First-principles data

MACE-MPA-0 (machine-learned potential) predicts that orthorhombic Al₃As₂P (No. 36) has an average volume per atom of 22.6 Å³/atom.

AM05 predicts that rhombohedral Co₄GeSi₃ (No. 146) (-2.4% biaxial strain parallel to (101̄0)) has a computed electronic band gap of 0.00 eV.

PBE gives NiAs-type TiAs (No. 194) an average DOS within approximately ±0.2 eV of the Fermi level of 0.849 states/eV per atom and an average Fermi velocity of 2.604 10⁵ m/s.

LDA predicts that orthorhombic Si₇C₄Ge₃ (No. 44) has an average DOS within approximately ±0.4 eV of the Fermi level of 0.160 states/eV per atom.

PET-MAD-S 1.6+D3(BJ) (machine-learned potential) gives trigonal Hf₅S₂Se₈ (No. 156) an average volume per atom of 24.5 Å³/atom.

rSCAN gives B1 KBr (under 2 GPa pressure) an orientationally averaged effective hole mass (harmonic average) of 1.193 m0.

PBE gives CrTa (Cmmm) an average volume per atom of 15.1 Å³/atom.

optB88-vdW predicts that rhombohedral BiAlS₃ (No. 161) has a computed electronic band gap of 1.34 eV.

PET-MAD-S 1.6 (machine-learned potential) gives rhombohedral Tl₃AsSe₃ (No. 160) an E_f of -0.39 eV per atom.

PBEsol predicts that a freestanding sheet of AlGaCdS₄ (in the unit cell of AlGaMgS₄) has an average DOS within approximately ±0.2 eV of the Fermi level of 0.247 states/eV per atom.

PBE gives monoclinic Sc₇InN₈ (No. 10) (-1.5% biaxial strain parallel to (001)) an a-axis lattice constant of 5.480 angstrom, a b lattice parameter of 3.168 angstrom, a lattice constant c of 10.70 angstrom, a ρ_calc of 4.909 g cm⁻³, a mean distance to the closest neighbouring atom of 2.234 angstrom and a smallest first-neighbour distance of nitrogen of 2.201 angstrom.

PBE+D3(BJ) predicts that Ga2TeSe (R3m) (at 1 GPa) has an a-axis lattice constant of 3.912 angstrom, a lattice constant c of 23.83 angstrom, a ρ_calc of 5.459 g cm⁻³, a mean distance to the closest neighbouring atom of 2.500 angstrom, a smallest first-neighbour distance of gallium of 2.428 angstrom and a longest Ga–X distance (X = first-shell neighbor) of 2.625 angstrom.